Simulation summary

## monoclinic ZrO2 (space group P21/c), Sc on Zr's site next to Ti on Zr's site, charge 0, spin 1/2, about C1 symmetry, nucleus: Zr with 7 O at 2.06 to 2.26 Å, 2.26 Å from the atom with the most spin
DD-PBE0 on HSE06 geometries results
remark: a lower, rearranged state exists; the isotropic part lacks core polarization
⁹¹Zr anisotropic hyperfine coupling constant b (A∥ = a + 2b): 0.42 MHz

## ZrHfO4 (space group Pc), N–W complex (N(O)–W(Hf)), polar orthorhombic phase, Hf and Zr in alternate (001) planes, charge -1, spin 1, on the O site with 2 Hf and 2 Zr at a mean 2.19 Å, about C1 symmetry, nucleus: Zr with 6 O at 2.07 to 2.27 Å and 1 N at 2.09 Å, 3.4 Å from the atom with the most spin
hybrid DFT (HSE06) results
remark: hardly checked against measurements for such a metal; the isotropic part lacks core polarization
⁹¹Zr anisotropic hyperfine coupling constant b (A∥ = a + 2b): 0.43 MHz